First-principles data

SnSiGe4N8 (Pm, #6); r²SCAN; mean electronic relative permittivity 4.881; long-wavelength refractive index (mean over directions) 2.209
Ru2NbTi (Fm-3m, #225), (110) surface plane, d_slab = 8.9 Å; PBE; work function 4.44 eV
Mo2SeTe3 (P3m1, #156), Bi_Te (site 6 of 6), 1 out of 18; PBE (remark: doubtful); net spin moment of the cell 0.228 μB; largest spin moment on one atom 0.053 μB
Pb4Pt (Ccce, #68), (001) surface plane, d_slab = 6.7 Å; PBE (remark: doubtful); density of states within about 0.2 eV of the Fermi level 0.636 states/eV per atom
GeSb2Te4 (R3m); HSEsol (remark: doubtful: the step to a band edge, which was taken from another method's bands, may not hold here); calculated band gap 0.43 eV
S (P3121), Br substituting for S, under +1.5% of biaxial strain in the (0001) plane, 1 in 24; r²SCAN; net spin moment of the cell 1 μB; largest spin moment on one atom 0.301 μB
trigonal tellurium, (0001) surface plane, d_slab = 6.0 Å; CHGNet 0.3.0+D3(BJ) (machine-learned potential); surface energy 0.35 J/m2
GaAl3As4 (P-43m, #215); PBE; calculated band gap 1.02 eV; vs measured: Ga0.25Al0.75As (alloy, F-43m): band gap = 2.0 eV (300 K, indirect, Schottky barrier photoresponse)